First-principles data

formula & symmetry & functional & result \\
\hline
ErPO4 & I41/amd & DFT-r2SCAN & number of 5d electrons per erbium atom in filled states 1.2; occupied Er 5d band center relative to the valence band maximum -3.45 eV; number of 3p electrons per phosphorus atom in filled states 1.0; occupied P 3p band center relative to the valence band maximum -5.08 eV; number of 2p electrons per oxygen atom in filled states 5.0; occupied O 2p band center relative to the valence band maximum -2.64 eV \\
Sc$_4$TiCo$_5$ & P4/mmm & DFT-r2SCAN & number of 3d electrons per scandium atom in filled states 2.0; E$_F$-referenced center of mass of the occupied Sc 3d partial DOS -1.72 eV; number of 3d electrons per titanium atom in filled states 2.9; E$_F$-referenced center of mass of the occupied Ti 3d partial DOS -2.11 eV; number of 3d electrons per cobalt atom in filled states 7.9; E$_F$-referenced center of mass of the occupied Co 3d partial DOS -1.77 eV \\
Lu2Ge2O7 & P41212 & DFT-r2SCAN & number of 5d electrons per lutetium atom in filled states 1.1; occupied Lu 5d band center relative to the valence band maximum -2.57 eV; number of 4f electrons per lutetium atom in filled states 14; occupied Lu 4f band center relative to the valence band maximum -1.34 eV; number of 4s electrons per germanium atom in filled states 0.5; occupied Ge 4s band center relative to the valence band maximum -6.78 eV \\
YRh$_2$Ge$_2$ & P4/nmm & DFT-r2SCAN & number of 4p electrons per germanium atom in filled states 2.8; E$_F$-referenced center of mass of the occupied Ge 4p partial DOS -3.72 eV \\